Calculations on R-3m KSmS2(10-14) on Cmc21 BaZnF4(010) with r²SCAN+rVV10 with HSE06 band edges (remark: 4f levels left out) yield a valence band offset of KSmS₂ with respect to BaZnF₄ of 4.18 eV and a conduction band offset of KSmS₂ with respect to BaZnF₄ of 0.10 eV.
Calculations on the F4̄3m ZnSe (100)/Fm3̄m KH (100) interface with r²SCAN+rVV10 with HSE06 band edges yield a valence band offset of ZnSe with respect to KH of 1.16 eV and a conduction band offset of ZnSe with respect to KH of -1.00 eV.
With r²SCAN+rVV10 with HSE06 band edges, we obtain for the P1̄ Te₃SeO₈ (001)/P2₁/c PrCuS₂ (001) interface (remark: 4f levels left out) a valence band offset of Te₃SeO₈ with respect to PrCuS₂ of -1.97 eV and a conduction band offset of Te₃SeO₈ with respect to PrCuS₂ of -0.11 eV.
With r²SCAN+rVV10 with HSE06 band edges, we obtain for P-4m2 InGaSb2(112) [zincblende (110)] on P-4m2 CdZnTe2(100) [zincblende (110)], fit 3 (remark: not checked against measurements) a valence band offset of InGaSb₂ with respect to CdZnTe₂ of 0.77 eV and a conduction band offset of InGaSb₂ with respect to CdZnTe₂ of -0.65 eV.